DFT results

We ran r2SCAN ΔSCF on r2SCAN+rVV10 geometries on a surface Mo atom (bonded to 10 Mo, and to N of the adsorbate; level with the adsorbate-free surface's top heavy atom) beside intact adsorbed trisilylamine on bare Mo(110) (coverage 0.89 per nm²) (remark: its lab check passed, but had no case like this; partly dissociated, with a bond stretched by over 18%; at best metastable, as a reacted form is lower) and found that its Mo 3d5/2 core-level binding energy relative to EF (calibrated against one experimental peak) is 227.82 eV, its binding energy offset of the molybdenum 3d5/2 photoemission peak from the substrate's own peak is -0.07 eV, its initial-state component of the Mo 3d5/2 binding energy shift with respect to the substrate line is 0.04 eV and its final-state (screening) contribution to the Mo 3d5/2 binding energy shift from the substrate line is -0.11 eV.